Ca<sub>2</sub>AgAl<sub>7</sub> [P-4m2, #115]; PET-MAD-S 1.6 (machine-learned potential); formation energy per atom -0.23 eV per atom
ordered Cs<sub>3</sub>Au<sub>2</sub>Br<sub>0.5</sub>Cl<sub>0.5</sub> [I4/mmm, #139]; evGW@r2SCAN; computed lowest direct band-gap energy E<sub>dir</sub> 3.661 eV
CuCd<sub>2</sub> [Fm-3m, #225]; HSE06 hybrid DFT; computed band gap 0.00 eV
TaRhPt [P63/mmc], on the lattice of TaRhCo; PET-OMat-S (machine-learned potential); minimum optical phonon frequency ω<sub>min</sub> at the Γ point (imaginary modes negative) 69.75 cm-1
CsCl<sub>2</sub> [C2/m, #12]; DFT-LDA; V/N 34.2 Å^3/atom
ordered Mg<sub>0.25</sub>Zn<sub>0.75</sub>S<sub>0.5</sub>Se<sub>0.5</sub> [R-3m, #166], in the unit cell of MgCd<sub>3</sub>S<sub>2</sub>Se<sub>2</sub>; HISS; computed lowest direct band-gap energy E<sub>dir</sub> 1.099 eV
α-VIr [Cmmm], -1.5% uniaxial strain along [100]; DFT-LDA (remark: without LO-TO splitting); highest phonon wavenumber at q = 0 (without LO–TO splitting) 357 cm-1
CoIrAg [I4mm, #107], in the unit cell of CoNiAg; WC; N(E) within ~0.2 eV of E<sub>F</sub> 1.170 states/eV per atom; mean magnitude of the group velocity on the Fermi surface 2.814 10⁵ m/s; spin polarization near the Fermi level 2.92 %; maximum spin magnetic moment on a single atom 1.090 μ_B
AlGaS<sub>5</sub> [I-4, #82]; DFT (PBEsol); bulk modulus K 30 GPa
SbS [P-3m1, #164], [11-20], [0001] shear strain component = +2.25%; rVV10; minimum optical phonon frequency ω<sub>min</sub> at the Γ point (imaginary modes negative) 14.83 cm-1
TaTi<sub>2</sub>C<sub>3</sub> [P4/nmm, #129]; r2SCAN meta-GGA; V/N 10.5 Å^3/atom
ordered Sr<sub>0.5</sub>Ca<sub>0.5</sub>Cl<sub>2</sub> [Cmmm, #65]; r2SCAN meta-GGA; V/N 31.0 Å^3/atom